* H/InN(000-1), with the reaction site excluded from the H coverage, reaction CH3* + H* → CH4(g) (recombinative desorption) at two neighbouring top atoms (N-CH3 and N-H), θ(H) = 3/4, in-plane cell area 1.30 nm²: r2SCAN+rVV10 (remark: its electronic state is in doubt; the saddle covers only part of the step) transition-state Bader charge of the reacting H atom 0.26 e, transition-state Bader charge of the reacting C atom -0.13 e
* α-cristobalite SiO2(101) with a single-silanol density of 4.9 nm⁻², reaction O-H* + SnMe(NMe2)3 → O-Sn(NMe2)3* + CH4 (first ligand exchange), cell area 1.63 nm²: r2SCAN+rVV10 (remark: charges from the smooth valence density) transition-state Bader charge of the reacting hydrogen atom 0.48 e, transition-state Bader charge of the reacting tin atom 2.09 e, transition-state Bader charge of the reacting carbon atom -0.45 e
* hydroxylated bixbyite Y2O3(111), with 3.1 bridging OH per nm², reaction OH* + MeOH → OMe* + H2O (surface group's replacement), 1.94 nm² cell: r2SCAN+rVV10 (remark: charges from the smooth valence density) transition-state Bader charge of the reacting hydrogen atom 0.66 e
* β-Ga2O3(010), hydroxylated, terminal OH 5.8 nm⁻², bridging OH 5.8 nm⁻², reaction O-H* + GaI3 → O-GaI2* + HI (first ligand exchange), 1.37 nm² supercell: r2SCAN+rVV10 transition-state Bader charge of the reacting H atom 0.15 e, transition-state Bader charge of the reacting Ga atom 1.60 e, transition-state Bader charge of the reacting I atom -0.13 e
* hydroxylated rutile SnO2(110), with 4.7 terminal OH and 4.7 bridging OH per nm², reaction O-H* + Sn(dmamp)2 → O-Sn(dmamp)* + Hdmamp (first ligand exchange; dmamp = 1-dimethylamino-2-methyl-2-propoxo), 1.29 nm² cell: r2SCAN+rVV10 (remark: crowded by its periodic images; sensitive to the slab's thickness) transition-state Bader charge of the reacting H atom 0.61 e, transition-state Bader charge of the reacting Sn atom 2.19 e, transition-state Bader charge of the reacting N atom -1.10 e